Calculated properties

potassium hexafluorobromate (space group R-3m, #166) by r2SCAN meta-GGA -> calculated band-gap energy 4.0 eV
AlPt2Ga intermetallic (space group I4/mmm, #139) by HSE06 hybrid DFT -> calculated band-gap energy 0.0 eV
KScS2 (space group P-3m1) by LC-ωPBE -> calculated band-gap energy 7.8 eV
platinum digermanide (space group Pnnm, #58) by HSE12 -> calculated band-gap energy 0.0 eV [experiment: band gap = 0 eV (metallic, no gap)]